Computed values

Within r²SCAN, neutral V(Pd) (next to 3 Al and 6 Y) in YPdAl intermetallic (space group P31m) (27 atoms per supercell) is found to have a mean radial displacement of the defect's first coordination shell (positive outward) of 0.026 Å and a maximum displacement of a host atom from its unrelaxed position of 0.126 Å.

Within PBE, neutral V(O) (site 6 of 7) in cadmium zinc oxide (Cd2Zn5O7) (space group R3m) (42 atoms per supercell) is found to have a mean radial displacement of the defect's first coordination shell (positive outward) of -0.137 Å and a maximum displacement of a host atom from its unrelaxed position of 0.441 Å.

Within rev-vdW-DF2, neutral V(Te) (site 2 of 3) in Mo2SeTe3 (space group P-3m1) (36 atoms per supercell) is found to have a mean radial displacement of the defect's first coordination shell (positive outward) of 0.110 Å and a maximum displacement of a host atom from its unrelaxed position of 0.184 Å.

Within PBE+D3(BJ), neutral Te(Bi) (next to 3 Se and 3 Te) in Bi2Sb2Se3Te3 (space group Cm) (30 atoms per supercell) is found to have a mean radial displacement of the defect's first coordination shell (positive outward) of -0.020 Å and a maximum displacement of a host atom from its unrelaxed position of 0.159 Å.

Within PBE, a neutral P-on-As antisite (site 2 of 5) in In6PAs5 (space group P3m1) (36-atom cell) is found to have a mean radial displacement of the defect's first coordination shell (positive outward) of -0.068 Å and a maximum displacement of a host atom from its unrelaxed position of 0.071 Å.

Within PBEsol, neutral Sn(Si) (site 4 of 8) in Sn3GeSi8 (space group Cm) (36 atoms per supercell) is found to have a mean radial displacement of the defect's first coordination shell (positive outward) of 0.168 Å and a maximum displacement of a host atom from its unrelaxed position of 0.186 Å.

Neutral V(N) (next to 1 Ge and 2 Si) in GeSi5N8 (space group I-4) (28 atoms per supercell) was studied in r²SCAN, where its mean radial displacement of the defect's first coordination shell (positive outward) equals -0.083 Å and its maximum displacement of a host atom from its unrelaxed position equals 0.341 Å.

A neutral Mo-on-Al antisite (site 6 of 6) in Ti2NbMoAl12 (space group Pmmm) (32-atom cell) was studied in PBEsol, where its mean radial displacement of the defect's first coordination shell (positive outward) equals -0.033 Å and its maximum displacement of a host atom from its unrelaxed position equals 0.092 Å.

A neutral O vacancy in rock-salt ZnO (space group Fm-3m) (32-atom cell) was studied in PBE+D3(BJ), where its mean radial displacement of the defect's first coordination shell (positive outward) equals -0.075 Å and its maximum displacement of a host atom from its unrelaxed position equals 0.075 Å.

Neutral V(Sc) (12-fold site) in scandium gallium telluride (Sc6GaTe2) (space group P-62m) (27 atoms per supercell) was studied in PBEsol, where its mean radial displacement of the defect's first coordination shell (positive outward) equals -0.137 Å and its maximum displacement of a host atom from its unrelaxed position equals 1.017 Å.

Neutral V(Na) (site 2 of 3) in sodium gadolinium bromide (Na3GdBr6) (space group R3) (30 atoms per supercell) was studied in PBE, where its mean radial displacement of the defect's first coordination shell (positive outward) equals 0.072 Å and its maximum displacement of a host atom from its unrelaxed position equals 0.179 Å.

Within r2SCAN+D3(BJ), neutral V(Ga) in indium gallium selenide (InGaSe2) (space group R3m) (28 atoms per supercell) is found to have a mean radial displacement of the defect's first coordination shell (positive outward) of -0.538 Å and a maximum displacement of a host atom from its unrelaxed position of 1.192 Å.

A neutral La vacancy in LaAu2 (space group Imma) (24-atom cell) was studied in PBE, where its mean radial displacement of the defect's first coordination shell (positive outward) equals 0.008 Å and its maximum displacement of a host atom from its unrelaxed position equals 0.209 Å.

Within PBE, a neutral Nb vacancy in TaNb2N3 (space group P-6m2) (24-atom cell) is found to have a mean radial displacement of the defect's first coordination shell (positive outward) of 0.087 Å and a maximum displacement of a host atom from its unrelaxed position of 0.119 Å.

Within PBEsol, neutral V(Mo) in tungsten molybdenum carbide (WMoC) (space group P3m1) (27 atoms per supercell) is found to have a mean radial displacement of the defect's first coordination shell (positive outward) of -0.057 Å and a maximum displacement of a host atom from its unrelaxed position of 0.057 Å.

Neutral V(Zr) (next to 4 C and 2 N) in Zr2CN (space group P4/mmm) (32 atoms per supercell) was studied in r²SCAN, where its mean radial displacement of the defect's first coordination shell (positive outward) equals 0.097 Å and its maximum displacement of a host atom from its unrelaxed position equals 0.116 Å.